Crystal	Case	Theory	Remark	IR band intensity per simulation cell (electric field along the surface normal) [km/mol]
alpha-cristobalite SiO2 (101) surface carrying 4.9 × 10¹⁴ single silanols/cm²	band of the Si-O stretch of OH bonded to Si (mixed with the motion of the slab's own bonds; bend of OH bonded to Si; 5 modes per cell) at the reacting site before the step Ta-O-H* + HfCl4 → Ta-O-HfCl3* + HCl (earlier: TaCl5 binds at O-H and loses Cl as HCl, then H2O replaces the grafted group's Cl with OH, releasing HCl (four times)), 1.6 nm² per periodic cell	PBEsol	not checked against measurements	280
pristine Ir(111)	band of the symmetric Mo-O stretch of O bonded to Ir and Mo (one mode per cell) at the reacting site before the step MoO2Cl* → MoO2* + Cl* (earlier: MoO2Cl2 dissociates at its bond to Cl), 1.0 nm² per periodic cell	rev-vdW-DF2	not checked against measurements	0.8
HfO2 (amorphous, surface OH: 6.7 nm⁻²)	band of the Hf-O stretch of O bonded to Hf and Mo (the lower in wavenumber of 2 such; one mode per cell) at the reacting site after the step O-H* + MoO2Cl2 → O-MoO2Cl* + HCl, 1.2 nm² per periodic cell	PBEsol	not checked against measurements; one small patch, and a learned potential made the glass; the product may have lower forms	41
pristine Mo(110)	band of the antisymmetric Mo-C stretch of C bonded to three Mo, O and W (the 2nd highest in wavenumber of 3 such; one mode per cell) at the reacting site after the step W(CO)6 → W(CO)5* + CO*, 1.1 nm² per periodic cell	rev-vdW-DF2	not checked against measurements; the product may have lower forms	0.5
β-Si3N4(0001) covered with NH2 (6.0 nm⁻²) and NH (6.0 nm⁻²)	band of the bend of NH bonded to two Si (the higher in wavenumber of 2 such; one mode per cell) at the reacting site after the step Ru(dmbd)(CO)3 → Ru(dmbd)(CO)2* + CO (dmbd = 2,3-dimethylbutadiene), 1.5 nm² per periodic cell	PBEsol	not checked against measurements; the product may have lower forms	10
InGaZnO4 (amorphous, surface OH: 6.9 nm⁻²)	band of the bend of OH bonded to Ga and In (the higher in wavenumber of 2 such; one mode per cell) at the reacting site before the step O-SiH2(NHtBu)* + H2O → O-SiH2(OH)* + tBuNH2 (earlier: SiH2(NHtBu)2 binds at O-H and loses NHtBu as tBuNH2), 1.2 nm² per periodic cell	rev-vdW-DF2	not checked against measurements; one small patch, and a learned potential made the glass	7.4
hydroxylated α-Al2O3(1-102), with 4.1 terminal OH and 4.1 bridging OH per nm²	band of the symmetric Si-C stretch of CH3 bonded to Si (one mode per cell) at the reacting site after the step O-H* + SiMe3(NMe2) → O-SiMe3* + HNMe2, 1.2 nm² cell	PBEsol	not checked against measurements; the product may have lower forms	0.7
Ge(100)-(2×1):H with one H bonded to each Ge of every dimer	band of the skeletal bend at N bonded to two C and Ge (mixed with the Ge-N stretch of N bonded to two C and Ge; skeletal bend at Ge bonded to three Ge and N; one mode per cell) at the reacting site after the step Ge-H* + SiMe3(NMe2) → Ge-NMe2* + SiHMe3, 1.3 nm² per periodic cell	r²SCAN+rVV10	not checked against measurements; the product may have lower forms	2.2
bare monoclinic ZrO2 (-111) slab	band of the symmetric N-C stretch of CH3 bonded to N (one mode per cell) at the reacting site after the step SiMe3(NMe2) → SiMe3* + NMe2*, 1.3 nm² per periodic cell	PBEsol	not checked against measurements; the product may have lower forms	13
Si(110) slab with H atoms on the remaining surface sites	band of the bend of SiH bonded to three Si (4 modes per cell) beside the reacting site before the step SiH3Cl(g) → SiH3* + Cl* (at two bonded surface atoms (bare Si and bare Si)), 1.3 nm² per periodic cell	rev-vdW-DF2	not checked against measurements	2.3
bare Ru(0001)	band of the in-plane vibration of H bonded to three Ru (mixed with the up-and-down vibration of H bonded to three Ru; the higher in wavenumber of 2 such; one mode per cell) at the reacting site after the step BH3 → BH2* + H*, 1.0 nm² cell	r²SCAN+rVV10	not checked against measurements; the product may have lower forms	0.1
clean AlN(10-10)	band of the symmetric C-H stretch of CH3 bonded to N (6 modes per cell) at the reacting site after the step Hf(NMe2)4 → Hf(NMe2)3* + NMe2*, 0.9 nm² per periodic cell	rev-vdW-DF2	not checked against measurements; the product may have lower forms	91
4H-SiC(0001) with one Si–H bond at every outermost Si atom	band of the Si-H stretch of SiH bonded to three C (5 modes per cell) at the reacting site before the step Si-H* + Hf(NMe2)4 → Si-Hf(NMe2)3* + HNMe2, 1.0 nm² per periodic cell	r²SCAN+rVV10	not checked against measurements	84
bare Rh(111)	band of the in-plane vibration of H bonded to three Rh (the higher in wavenumber of 2 such; one mode per cell) at the reacting site before the step Et* + H* → C2H6 (earlier: C2H6 dissociates at a bond to H), 1.0 nm² cell	rev-vdW-DF2	not checked against measurements	0.0